DD-RSH-CAM gives an I dopant on a Te site in InGa<sub>2</sub>Te<sub>3</sub> (indium gallium telluride) (C2/m, monoclinic) (site 4i at 0.47 0 0.68) a transition level above valence band (+1/-1) of 1.28 eV and a transition level below conduction band (+1/-1) of 0.52 eV.

HSE06 hybrid DFT gives a N dopant on an O site in scheelite-type BaWO<sub>4</sub> a transition level above valence band (+3/+2) of 0.99 eV, a transition level below conduction band (+3/+2) of 5.32 eV, a transition level above valence band (0/-1) of 2.65 eV and a transition level below conduction band (0/-1) of 3.67 eV.